bromine at the coincidence-lattice interface between the (111) face of Cu and the (0001) face of Ru, 1 solute per 0.72 nm², 13:12 surface unit cell match, twist angle 16.1°, Ru strain -2.7% and -2.7% by DFT (r2SCAN) (remark: not checked against measurements; an idealized interface, with no sites tried inside the Ru; the conductor would break within itself first) -> free-surface segregation energy from a substitutional site in bulk Cu (negative if bound) (solute on the Cu fracture surface) -4.22 eV